Calculated properties

adsorbed cyclo[C(CH(CH3)2)CH(O)CHC(CH2)CHCH] on the Ru(0001) surface
functional: rev-vdW-DF2
remark: this method missed its lab check
formation energy (against CH4(g), H2O(g) and H2(g)): 6.65 eV